According to PBE+D3(BJ), Nb2 S7 Se1 W2 (Pm) (ε_[100] = -3.6%, uniaxial) has an a-axis length of 5.423 Å, a lattice constant b of 3.270 Å, a unit-cell parameter c of 12.09 Å, a D_calc of 6.635 g/cm³, an average nearest-neighbor distance of 2.418 Å and a shortest Se–neighbor distance in the first coordination shell of 2.520 Å. At the RPBE level, Co1 Cr2 Ga1 (Fm-3m) shows a density of electronic states g(E) within roughly 0.2 eV on either side of the Fermi level of 1.216 states/eV per atom, a Fermi velocity averaged over the Fermi surface of 1.743 10⁵ m/s, a near-E_F spin polarization of 62.08 % and a highest spin moment of any atom of 2.368 μ_B.